Simulation summary

Hf2TiRh4As4 (space group #6) | r2SCAN | volume 16.8 Å^3/atom
Ta2PtCu (space group Pmm2) | r2SCAN | volume 15.8 Å^3/atom